Simulation summary

| compound | space group | system | theory | remark | formation energy per atom [eV per atom] | experimental value |
|---|---|---|---|---|---|---|
| MnCoTe2 | P-4m2 | sheet, 1 layer | LDA | doubtful: it includes the strain energy of another functional's geometry | 0.1 | - |
| CsVSe3 | C2221 | - | r2SCAN+SOC | doubtful: it includes the strain energy of another functional's geometry | -1.0 | - |
| orthorhombic Au₃In₂Sb | Cmcm | - | PBEsol | - | -0.2 | - |
| tetragonal Hf₂PdAu₃ | P4mm | - | r2SCAN | - | -0.7 | - |
| monoclinic Pd₆Cu₂Ge | C2/m | - | PBEsol | - | -0.2 | - |
| monoclinic Bi₂SSeI₂ | Pm | sheet, layer number N = 1 | LDA | doubtful: it includes the strain energy of another functional's geometry | -0.5 | - |
| rhombohedral RbLaTl₂Br₆ | R3 | - | HSE06 | - | -1.7 | - |
| triclinic TiW₇O₁₆ | P1 | - | PBEsol | - | -1.9 | - |
| orthorhombic Y₂NiP | Amm2 | - | SevenNet-0 (machine-learned potential) | - | -1.0 | - |
| rhombohedral PbZrO₃ (lead(II) zirconate) | R-3c | - | PBEsol | - | -2.5 | - |
| Zr4GaSi | I422 | - | WC | doubtful: it includes the strain energy of another functional's geometry | -0.7 | - |
| La3PdPtGe4 | Cm | - | r2SCAN | - | -1.1 | - |
| monoclinic CaSn₄O₉ | C2 | - | LAK | doubtful: it includes the strain energy of another functional's geometry | -2.0 | - |
| Ga2Al3As3Sb2 | I-4m2 | - | GAM | doubtful: it includes the strain energy of another functional's geometry | 0.1 | - |
| cubic Nb₃Ga₂C | P4₁32 | - | r2SCAN | - | -0.5 | - |
| trigonal ordered Cs₀.₅Rb₀.₅ZnP | P-3m1 | - | LDA | doubtful: it includes the strain energy of another functional's geometry | -0.4 | - |
| monoclinic ordered Sr₀.₅Ca₀.₅Co₂GaB | C2 | - | LDA | doubtful: it includes the strain energy of another functional's geometry | -0.2 | - |
| PtSeTe | P21/m | - | mBEEF | doubtful: it includes the strain energy of another functional's geometry | -0.4 | - |
| tetragonal ordered PbSe₀.₈Te₀.₂ | I4/mmm | - | r2SCAN+SOC | doubtful: it includes the strain energy of another functional's geometry | -0.5 | - |
| monoclinic CaSn₂Se₃ | C2/m | - | OFR2 | doubtful: it includes the strain energy of another functional's geometry | -1.0 | - |
| monoclinic Hf₂ZrNbS₈ | Pm | - | HSE06+D3(BJ) | doubtful: it includes the strain energy of another functional's geometry | -1.7 | - |
| monoclinic ordered Sn₀.₅Ge₀.₅S₀.₅Se₁.₅ | Cm | - | PET-MAD-S 1.6+D3(BJ) (machine-learned potential) | - | -0.3 | - |
| RbLiGeF6 | P312 | - | r2SCAN | - | -3.0 | - |
| tetragonal SrZn₂GeSi | I4mm | - | r2SCAN | - | -0.4 | - |
| orthorhombic Ti₄Cu₃Ag₃ | Amm2 | - | HSE06 | not the ground state | 0.1 | - |
| tetragonal Sr₂Pt₂Pd₂P₃ | I-4m2 | - | r2SCAN | - | -1.0 | - |
| tetragonal ThRuSi₃ | I4mm | - | MS1 | doubtful: it includes the strain energy of another functional's geometry | -0.6 | - |
| monoclinic Mg₂Zr₆Co₃Ru₅ | Pm | - | r2SCAN | - | -0.5 | - |
| orthorhombic CaRhZn | Pnma | - | rMS-RPBEl | doubtful: it includes the strain energy of another functional's geometry | -0.3 | - |
| In2Te3 | R-3c | - | PBEsol | - | -0.2 | In2Te3 (F-43m): formation enthalpy = -47 kcal/mol (298 K) |
| rhombohedral BaPdAgZn | R3m | - | r2SCAN+D3(BJ)-ATM | - | -0.4 | - |
| orthorhombic Ba₃Ni₂RuIr₃As₆ | F222 | - | r2SCAN | - | -0.7 | - |